DFT results

Crystal, Symmetry, Functional, Result
Pt2Nb, I4/mmm, DFT-r2SCAN, K0 255 GPa
InIrTi, C2/m, DFT-r2SCAN, L* value 76; CIELAB red-green coordinate a* 1; CIE 1976 b* coordinate 2; C*ab 2